1. WMoN2 in P3m1, neutral Mo vacancy (site 2 of 2), 32-atom cell: GGA-PBE mean outward displacement of first-shell atoms from the defect site -0.024 Å, largest host-atom relaxation distance 0.147 Å
2. HfCo$_2$ in Fd$\bar{3}$m, neutral Vac$_{Hf}$ center, 24-atom cell: GGA-PBEsol mean outward displacement of first-shell atoms from the defect site -0.043 Å, largest host-atom relaxation distance 0.443 Å